| formula | space group | theory | shear modulus μ [GPa] | tensile modulus [GPa] | measured |
|---|---|---|---|---|---|
| α-chromia | - | DFT-r2SCAN | 118 | 304 | shear modulus = 123.2 GPa (α-Al2O3 type (trigonal), single crystal, 293 K, Hill average, ultrasonic pulse), Young's modulus = 276 GPa (possibly elevated) |
| manganese(III) oxide (Mn2O3) | Pbcn, no. 60 | r2SCAN+U | 85 | 217 | - |
| KGe2N3 | Cmc21, no. 36 | DFT-r2SCAN | 88 | 223 | - |
| ScZr2O3 | P-62m, no. 189 | DFT-r2SCAN | 115 | 288 | - |